crystal; system; method; remark; IR intensity per cell from the dynamic dipole normal to the surface [km/mol]
SiO2(101) (α-cristobalite, 4.9 single silanols/nm²); "band of the bend of OH bonded to Si (mixed with the Si-O stretch of OH bonded to Si; motion of the slab's own bonds; the lower in wavenumber of 2 such; one mode per cell) at the reacting site before the step O-SiMe3* + Al2Me6 → O-Al2Me5* + SiMe4 (earlier: SiMe3(NMe2) binds at O-H and loses NMe2 as HNMe2), 1.6 nm² cell"; r²SCAN+rVV10; not checked against measurements; 7.4